DFT results

Within ωB97M-V//ωB97X-D3(BJ), the gas-phase dissociation SiH2(vinyl)⁻ → SiH(vinyl) + H⁻ (remark: not checked against measurements) is found to have a dissociation energy at 0 K of 3.31 eV.

Within RPBE on r2SCAN+rVV10 geometries, a polar Pca2_1 Hf₀.₅Zr₀.₅O₂(111) slab between the (0001) faces of two ruthenium electrodes shorted together (6 cation planes thick, ordered alloy, hcp Ru strained to fit the film, abrupt single-domain model, polarization counted from cubic fluorite, with 1/4 O removed for each outermost cation at its top interface) (remark: not checked against measurements; such voltages were far off in lab checks, mostly with the wrong sign) is found to have a built-in bias from the top-minus-bottom electron barrier difference at zero electric displacement of -0.13 V.

Within LDA on r2SCAN+rVV10 geometries, a free-standing (001) film of 6 cation layers cut from polar orthorhombic (Pca21) HfO2 (polar axis c, 1×2 cell, with 2 × (OH⁻ added on the positive face and H⁺ added on the negative face), doped with 1 La for Hf and 1 F for O per 52 Å² cell, dopants in the outermost cation layer at the polarization's positive face) (remark: not checked against measurements; sensitive to the arrangement of H) is found to have a change in E_vac(positive polar face) − E_vac(negative polar face) due to doping of 0.02 eV.

Within HSEsol, a Zn–Ga defect pair (Zn_Ga–Ga_Zn) in IGZO (P2/m) (with its cations ordered, in its lowest form at each charge) (remark: not checked against measurements) is found to have a V_rel (q = 0) of 0.4 Å³, a dE_f/dε for biaxial strain in the (001) plane, tension positive, q = 0 of 9 meV/% and a slope of defect formation energy vs. axial tensile strain, uniaxial stress in the [100] direction, q = 0 of 16 meV/%.

Within PBEsol (partly with r2SCAN force constants) + T-matrix and Boltzmann transport, Be replacing B in c-boron nitride (charge -1, no free-carrier scattering) (remark: the same calculation in r2SCAN missed its lab check on dopants that give free carriers; the defect's scattering is probably a little low) is found to have a n_defect for a 10% reduction in κL at 300 K of 6.3e+19 cm^-3 and a n_defect for a 50% reduction in κL at 300 K of 9.8e+20 cm^-3.

Within r2SCAN-D4/SMD//B3LYP-D4 with no outer waters, the aqueous conversion of [Fe(CN)3(H2O)3]⁻ (octahedral, quintet, ligand bound by 3 C) to [Fe(CN)3(H2O)3]⁻ (octahedral, singlet, ligand bound by 3 C) (ligand, in any protonation state: cyanide) (remark: not checked against measurements; a species may have a lower form) is found to have a standard Gibbs energy difference (products − reactants) at 25 °C of -47.9 kJ mol⁻¹.

charge-compensated Gd/Sc co-doped polar orthorhombic HfO₂ (Pca2_1) with Gd on 6.25% and Sc on 6.25% of cation sites and vacancies on 3.12% of O sites (stress-free, one quasi-random Hf28Gd2Sc2O62 cell, single domain, axis 1 the long one and 3 along the polarization as counted from fluorite) was studied in r2SCAN (remark: not checked against measurements), where its stiffness matrix element C44 equals 82 GPa, its stiffness matrix element C55 equals 74 GPa and its stiffness matrix element C66 equals 108 GPa.

Within B3LYP-D4/C-PCM with no outer waters, [Ce(SO₄)₂(OH)(H₂O)₅]²⁻(aq) (dodecahedral, doublet, ligand bound by 2 sulfuryl O; ligand, in any protonation state: sulfate) is found to have an oxygen–hydrogen bond length for the most positive hydrogen of 0.969 angstrom, a ZPE of 439.2 kJ mol⁻¹ and a co-ordination number of the cerium centre of 8.